compound	symmetry	system	method	remark	result	observed
Rb2PtC2	P-3m1	-	DFT-PBE	doubtful	hole mass (harmonic mean over directions) 0.476 m_e	-
InGaAl2Sb4	Pmm2	at 2 GPa	r²SCAN+D4	-	hole mass (harmonic mean over directions) 0.152 m_e	-
SnAg$_2$BaS$_4$	I222	-	DFT-PBE	-	hole mass (harmonic mean over directions) 0.456 m_e	-
fluorite ZrO$_2$	-	-	DFT-PBEsol	-	hole mass (harmonic mean over directions) 0.698 m_e; shear modulus (Hill average) 110.3 GPa; Young's modulus (Hill average) 289.1 GPa; elastic constant C11 548.8 GPa; elastic constant C44 66.52 GPa	Young's modulus = 200 GPa (cubic, ceramic, 293 K), C11 = 410 GPa (cubic, single crystal), C44 = 60 GPa (cubic, single crystal); ZrO2 (monoclinic, P21/c): shear modulus = 96 GPa (polycrystal, 298 K)
TiGe$_3$O$_8$	Immm	-	MS2	-	hole mass (harmonic mean over directions) 1.479 m_e	-
CaTlBr$_3$	Pm$\bar{3}$m	-	DFT-PBEsol	-	hole mass (harmonic mean over directions) 1.611 m_e	-
PbCdI₄	#156	-	optB88-vdW+U	-	hole mass (harmonic mean over directions) 0.973 m_e	-
Nb$_2$PbO$_6$	R3	under biaxial strain of +1.5% in the (0001) plane	DFT-PBEsol	doubtful	hole mass (harmonic mean over directions) 2.255 m_e	-
ZnCd$_2$CaO$_4$	Amm2	-	DFT-PBEsol	-	hole mass (harmonic mean over directions) 0.413 m_e	-
MoCrO6	Pm	-	PBE+D3(BJ)	doubtful	hole mass (harmonic mean over directions) 2.197 m_e	-
GaIn$_4$P$_5$	Imm2	-3.6% strain applied along the [001] axis	DFT-PBEsol	-	hole mass (harmonic mean over directions) 0.139 m_e; energy relative to the unstrained cell 5.976 meV/atom; uniaxial stress, positive in tension -2.077 GPa	-
Na2NbSbO6	R-3	R-3 order with 100% unlike pairs	DFT-PBE	doubtful	hole mass (harmonic mean over directions) 4.934 m_e	-
TiZrSn$_2$O$_4$S$_2$	I4mm	-	DFT (LDA)	-	hole mass (harmonic mean over directions) 0.343 m_e; shear modulus (Hill average) 35.19 GPa; Young's modulus (Hill average) 94.19 GPa; elastic constant C11 213.5 GPa; elastic constant C12 52.77 GPa	-
In$_2$ZnS$_4$	Aem2	-	LAK	doubtful	hole mass (harmonic mean over directions) 0.721 m_e	-
TaScO$_4$	P$\bar{4}$m2	-	MS2	-	hole mass (harmonic mean over directions) 1.221 m_e	-
TlCsHBr	P4mm	-	DFT (LDA)	doubtful	hole mass (harmonic mean over directions) 0.816 m_e	-